trigonal NbWAl10 in #149, +2% equibiaxial strain in (0001) by r2SCAN → energy relative to the unstrained structure 10.07 meV atom⁻¹, half-trace of the in-plane stress tensor (compression negative) 4.947 GPa
cubic Sr3AsSb in #221, under 1.5 GPa by PBEsol+D3(BJ) → volume 35.3 Å3/atom